| formula | system | method | remark | ΔE_seg,FS from substitutional bulk Ru, solute in as-cleaved position, negative if bound [eV] |
|---|---|---|---|---|
| Ta-doped Σ7 (21-30)[0001] symmetric tilt grain boundary of hcp Ru | Γ = 1/0.61 atoms/nm² | r²SCAN | not checked against measurements; the host has moments that may be an artifact | -0.34 |